Relaxed structures from a DFT study of one S atom on free-standing monolayer h-BN with a single B vacancy whose 3 rim atoms are replaced by O

They can include metastable forms, forms that only their symmetry keeps from distorting, and reference structures, such as a clean host or a free molecule. Many lattices were held, and may come from another functional. Learned potentials proposed many of the starting structures, and made any amorphous part.

A sheet (35 B, 33 N, 3 O and 1 S atoms, net moment 2 μB), relaxed in r2SCAN+rVV10:
72
Lattice="14.9898 0 0 -7.4949 12.9816 0 0 0 14" pbc="T T F"
O -0.003 1.542 5.642
O 6.157 12.212 5.628
B 4.996 0.001 5.722
B 7.492 0.002 5.713
B 9.989 0 5.691
N 2.457 1.421 5.703
N 4.982 1.442 5.716
N 7.492 1.444 5.706
N 10.002 1.442 5.687
N 12.528 1.421 5.657
B -1.222 2.174 5.656
B 1.216 2.173 5.684
B 3.72 2.151 5.711
B 6.237 2.164 5.709
B 8.747 2.163 5.696
B 11.264 2.15 5.677
N -1.252 3.615 5.676
N 1.247 3.614 5.695
N 3.738 3.598 5.709
N 6.241 3.606 5.703
N 8.743 3.606 5.693
N 11.247 3.598 5.685
B -0.002 4.336 5.691
B 2.496 4.33 5.707
B 4.99 4.324 5.706
B 7.492 4.328 5.697
B 9.994 4.324 5.691
B 12.488 4.33 5.686
N -2.502 5.771 5.699
N -0.003 5.775 5.704
N 2.497 5.771 5.711
N 4.995 5.77 5.703
N 7.492 5.773 5.694
N 9.99 5.77 5.695
B -1.253 6.493 5.707
B 1.247 6.493 5.711
B 3.746 6.491 5.708
B 6.245 6.497 5.698
B 8.739 6.497 5.696
B 11.239 6.491 5.702
N -3.75 7.933 5.711
N -1.252 7.934 5.718
N 1.246 7.934 5.717
N 3.745 7.933 5.707
N 6.247 7.945 5.694
N 8.737 7.945 5.699
B -2.5 8.654 5.72
B -0.003 8.655 5.72
B 2.495 8.654 5.711
B 4.993 8.655 5.698
B 7.492 8.684 5.695
B 9.992 8.653 5.708
N -4.993 10.094 5.717
N -2.497 10.096 5.728
N -0.003 10.098 5.723
N 2.492 10.096 5.705
N 4.987 10.094 5.686
N 7.492 10.142 5.69
B -6.227 10.838 5.716
B -3.743 10.815 5.725
B -1.25 10.819 5.726
B 1.245 10.819 5.712
B 3.738 10.815 5.689
B 6.22 10.841 5.672
O -6.163 12.212 5.747
N -3.743 12.258 5.726
N -1.251 12.262 5.723
N 1.245 12.262 5.706
N 3.738 12.258 5.677
B -5.005 12.954 5.726
B 5.001 12.952 5.652
S -7.394 12.926 8.372

A sheet (35 B, 33 N, 3 O and 1 S atoms), relaxed in r2SCAN+rVV10:
72
Lattice="14.9898 0 0 -7.4949 12.9816 0 0 0 14" pbc="T T F"
B 4.998 0.003 5.927
N 2.462 1.423 5.922
N 4.987 1.444 5.921
B 1.221 2.175 5.938
B 3.724 2.152 5.915
B 6.241 2.166 5.927
N -1.245 3.621 5.923
N 1.253 3.618 5.915
N 3.743 3.599 5.906
N 6.246 3.608 5.906
N 8.748 3.609 5.918
N 11.253 3.599 5.932
B -2.495 4.334 5.919
B 0.004 4.34 5.913
B 2.502 4.331 5.906
B 4.995 4.325 5.902
B 7.497 4.33 5.904
B 10 4.326 5.917
N -2.496 5.774 5.904
N 0.003 5.778 5.903
N 2.502 5.773 5.904
N 5 5.771 5.899
N 7.498 5.774 5.893
N 9.996 5.771 5.901
B -3.745 6.494 5.903
B -1.247 6.496 5.905
B 1.253 6.494 5.909
B 3.751 6.491 5.911
B 6.251 6.497 5.896
B 8.745 6.498 5.895
N -3.744 7.935 5.903
N -1.246 7.937 5.911
N 1.251 7.935 5.925
N 3.75 7.932 5.936
N 6.254 7.944 5.901
N 8.743 7.946 5.895
B 5.001 8.65 5.935
B -4.992 8.656 5.902
B -2.495 8.656 5.912
B 0.003 8.657 5.931
B 7.499 8.684 5.903
N -4.987 10.095 5.907
N -2.491 10.098 5.92
N 7.498 10.142 5.912
B -6.22 10.844 5.908
B -3.738 10.817 5.915
B -1.245 10.822 5.941
O -6.158 12.213 5.906
N -3.739 12.26 5.918
N -1.247 12.264 5.943
B -5.004 12.954 5.916
B 7.491 0.006 5.973
N 7.496 1.447 5.957
N 10.006 1.449 5.998
N 12.538 1.431 5.997
O 0.003 1.547 5.976
B -1.211 2.182 5.964
B 8.749 2.17 5.956
B 11.273 2.155 5.983
B 2.5 8.65 5.955
N 0.004 10.101 5.956
N 2.495 10.092 6.008
N 4.997 10.089 5.974
B 1.249 10.819 6.004
B 6.231 10.839 5.956
O 6.169 12.21 5.959
N 1.245 12.264 6.018
B 9.956 0.026 6.119
B 3.747 10.771 6.114
B 5.058 12.976 6.128
N 3.744 12.26 6.23
S 3.833 12.265 8.107

A sheet (35 B, 33 N, 3 O and 1 S atoms), relaxed in r2SCAN+rVV10:
72
Lattice="14.9898 0 0 -7.4949 12.9816 0 0 0 14" pbc="T T F"
N 2.454 1.418 5.915
N 4.981 1.44 5.945
O -0.009 1.542 5.898
B 3.717 2.147 5.935
B 1.213 2.17 5.921
N 1.246 3.613 5.945
N 3.737 3.596 5.946
O -6.165 12.205 5.906
N -3.744 12.256 5.945
B -5.011 12.949 5.923
B 4.995 -0.001 5.951
B 7.493 0.003 5.977
B 9.988 0.004 6.025
N 7.492 1.444 5.973
N 10.002 1.444 6.013
N 12.524 1.434 6.028
B -1.22 2.18 5.972
B 6.236 2.162 5.959
B 8.746 2.164 5.986
B 11.26 2.159 6.005
N -1.252 3.619 5.966
N 6.241 3.604 5.961
N 8.743 3.606 5.973
N 11.246 3.603 5.974
B -2.5 4.333 5.972
B -0.001 4.338 5.957
B 2.496 4.328 5.953
B 4.989 4.321 5.96
B 7.492 4.327 5.969
B 9.994 4.325 5.971
N -2.499 5.774 5.968
N 0 5.777 5.964
N 2.498 5.771 5.967
N 4.996 5.768 5.976
N 7.493 5.771 5.976
N 9.992 5.77 5.968
B -3.749 6.491 5.969
B -1.249 6.495 5.969
B 1.251 6.494 5.972
B 3.747 6.49 5.98
B 6.246 6.494 5.99
B 8.742 6.494 5.975
N -3.746 7.932 5.972
N -1.247 7.935 5.973
N 1.251 7.936 5.985
N 3.748 7.933 5.999
N 6.25 7.942 6.018
N 8.742 7.94 5.982
B 4.996 8.65 6.028
B -4.993 8.651 5.979
B -2.496 8.654 5.971
B 0.002 8.657 5.982
B 2.5 8.655 6.004
B 7.499 8.673 6.013
N -4.988 10.09 5.973
N -2.493 10.095 5.965
N 0.003 10.099 5.984
N 2.499 10.099 6.025
N 7.503 10.131 6.037
B -6.217 10.837 5.98
B -3.74 10.814 5.959
B -1.247 10.82 5.97
B 1.249 10.821 6.003
N -1.249 12.262 5.964
N 1.248 12.263 5.997
N 4.993 10.093 6.073
B 3.743 10.817 6.069
N 3.741 12.261 6.072
B 12.456 0.011 6.191
B 6.237 10.784 6.189
O 6.189 12.228 6.266
S 6.312 12.317 8.102

A sheet (35 B, 33 N, 3 O and 1 S atoms), relaxed in r2SCAN+rVV10:
72
Lattice="14.9898 0 0 -7.4949 12.9816 0 0 0 14" pbc="T T F"
B 7.492 0 5.95
N 2.462 1.419 5.936
N 4.985 1.44 5.929
B 3.724 2.149 5.932
B 6.238 2.162 5.946
N 3.74 3.597 5.933
N 6.243 3.605 5.95
B 2.5 4.33 5.939
B 4.992 4.323 5.937
N 0 5.776 5.932
N 2.499 5.77 5.924
N 4.997 5.768 5.933
B -1.25 6.493 5.934
B 1.251 6.493 5.92
B 3.748 6.489 5.926
B 6.246 6.495 5.942
B 11.24 6.491 5.949
N -3.748 7.931 5.926
N -1.25 7.933 5.915
N 1.248 7.933 5.913
N 3.746 7.93 5.928
N 6.249 7.942 5.943
N 8.739 7.943 5.937
B -4.996 8.653 5.928
B -2.499 8.653 5.916
B -0.001 8.654 5.913
B 2.496 8.65 5.925
B 4.994 8.65 5.949
B 7.495 8.681 5.942
N -4.991 10.092 5.921
N -2.495 10.094 5.911
N -0.001 10.096 5.917
N 2.492 10.091 5.941
N 7.496 10.138 5.948
B -6.224 10.841 5.926
B -3.742 10.813 5.914
B -1.249 10.817 5.916
B 1.246 10.816 5.939
O -6.162 12.21 5.905
N -3.742 12.256 5.917
N -1.249 12.26 5.925
B -5.006 12.949 5.921
B -2.498 12.98 5.923
N 7.491 1.443 5.962
N 9.996 1.439 6.037
O 0.01 1.542 6.037
B 1.228 2.173 5.981
B 8.742 2.163 6
N -1.247 3.623 6.018
N 1.251 3.615 5.966
N 8.743 3.606 5.999
N 11.245 3.604 6.034
B -2.499 4.333 6.009
B 0.004 4.34 5.972
B 7.492 4.327 5.968
B 9.991 4.328 6
N -2.5 5.77 5.958
N 7.494 5.771 5.954
N 9.99 5.771 5.963
B 8.74 6.497 5.951
N 4.989 10.089 5.98
B 3.737 10.807 5.983
B 6.226 10.83 5.994
N 3.733 12.248 6.027
N 1.247 12.26 5.961
B 2.492 12.977 6.014
B -1.175 2.198 6.144
B 11.225 2.173 6.141
O 6.164 12.201 6.051
N 12.531 1.419 6.213
B 5.003 12.899 6.153
S 12.567 1.401 8.095

A sheet (35 B, 33 N, 3 O and 1 S atoms), relaxed in r2SCAN+rVV10:
72
Lattice="14.9898 0 0 -7.4949 12.9816 0 0 0 14" pbc="T T F"
O 6.16 11.249 5.773
S 6.227 12.869 6.129
B 6.252 10.541 6.981
B 12.406 0.17 7.317
N 5.003 10.067 7.539
N 7.522 10.086 7.514
B 3.773 10.837 7.602
N 3.765 12.295 7.571
B -6.221 10.823 7.662
O -6.172 12.202 7.676
B 10.01 0.023 7.818
B 4.998 8.656 7.842
B 7.508 8.665 7.836
N 2.524 10.126 7.829
N 10.002 1.468 7.945
N 12.505 1.505 7.875
N 6.253 7.943 7.905
N -4.99 10.099 7.877
B -3.743 10.827 7.931
B 1.269 10.842 7.903
N -3.752 12.27 7.909
N 1.265 12.285 7.899
B -5.026 12.954 7.859
B 4.991 0.012 7.968
B 7.502 0.019 7.965
N 2.435 1.424 7.995
N 4.973 1.452 8.006
N 7.49 1.46 8.007
B 3.705 2.156 8.032
B 6.231 2.174 8.036
B 8.744 2.18 8.032
B 11.245 2.205 8.021
B 6.244 6.503 8.038
N 3.752 7.949 7.998
N 8.746 7.95 8.02
B -4.992 8.665 7.998
B 2.512 8.684 7.962
N -2.491 10.116 8.01
N 0.016 10.123 7.993
B -1.239 10.838 7.994
N -1.246 12.28 7.975
O -0.029 1.566 8.132
B -1.239 2.222 8.078
B 1.2 2.186 8.095
N 3.728 3.605 8.088
N 6.235 3.616 8.082
N 8.74 3.622 8.123
B 2.491 4.345 8.126
B 4.983 4.332 8.088
B 7.487 4.339 8.111
N 2.498 5.789 8.13
N 4.992 5.779 8.079
N 7.491 5.783 8.104
B 1.256 6.522 8.141
B 3.748 6.508 8.076
B 8.739 6.509 8.114
N -3.744 7.955 8.107
N -1.241 7.963 8.13
N 1.261 7.965 8.069
B -2.493 8.677 8.083
B 0.011 8.682 8.063
N 1.24 3.63 8.154
N 11.237 3.636 8.188
N -1.257 3.652 8.215
B -2.507 4.365 8.217
B -0.002 4.365 8.209
B 9.985 4.351 8.176
N -2.5 5.804 8.227
N 0.004 5.805 8.208
N 9.989 5.793 8.186
B -3.751 6.517 8.181
B -1.247 6.523 8.195
